Computed values

CHf3N5Zr3 (space group Pmm2), neutral Hf-on-Zr antisite defect (site 3 of 3), 24-atom supercell
functional: HSE06
density of states within about 0.4 eV of the Fermi level: 0.227 states/eV per atom

Hf3Ti3C2N4 (space group P4mm), O substituting for N (site 3 of 4), 1 in 16
functional: PBEsol
density of states within about 0.4 eV of the Fermi level: 0.281 states/eV per atom